Cu2IBr [C2/m] was studied in derived from VASP (r²SCAN) and from the RPA on formation and cohesion (on r²SCAN's orbitals), where its random-phase approximation energy of formation relative to the DFT value equals -0.04 eV per atom.